First-principles data

| formula | system | functional | remark | result |
|---|---|---|---|---|
| Si vacancy near the interface of pseudomorphic Si0.75Ge0.25 on Si(001) | 7.5 Å on the Si side of interface 1, site bonded to 4 Si atoms | TASK | one site in one model; the same calculation in HSE06 missed its lab check | trap energy E_T − E_V for the 0/-1 transition, with respect to the Si0.75Ge0.25 valence band 0.37 eV; trap energy E_T − E_V for the -1/-2 transition, with respect to the Si0.75Ge0.25 valence band 0.43 eV |
| a Si vacancy near the interface of HfO2/SiO2 on Si0.75Ge0.25(001) strained to Si | 7.3 Å into the Si0.75Ge0.25 from interface 1, the upper (001) face of Si0.75Ge0.25 against SiO2, at a site bonded to 2 Ge + 2 Si | HSE | one site in one model; one charge is only metastable; a nearby site is lower; a lower state of another sort isn't counted; not converged with the cell's size; this method missed its lab check | trap energy E_T − E_V for the +1/0 transition, with respect to the Si0.75Ge0.25 valence band -0.01 eV; (+1/0) charge transition level below the CBM of Si0.75Ge0.25 0.93 eV; defect level (+1/0) above E_V of a-SiO2 4.23 eV; E_C − E_t (+1/0, a-SiO2) 3.24 eV; defect level (+1/0) above E_V of a-HfO2 3.47 eV; E_C − E_t (+1/0, a-HfO2) 2.08 eV |
| near-interfacial germanium vacancy in a SiO2/Si0.75Ge0.25 heterostructure ((001) orientation, Si0.75Ge0.25 strained to match Si) | d_int = 0.5 Å in Si0.75Ge0.25 (interface #1), 1NN shell: 1 Ge, 3 Si | r²SCAN | one site in one model; one charge is only metastable; includes a wider rearrangement of the stack; a lower state of another sort isn't counted; the same calculation in HSE06 missed its lab check | trap energy E_T − E_V for the 0/-2 transition, with respect to the Si0.75Ge0.25 valence band 1.30 eV; trap energy E_T − E_V for the -1/-2 transition, with respect to the Si0.75Ge0.25 valence band 1.36 eV |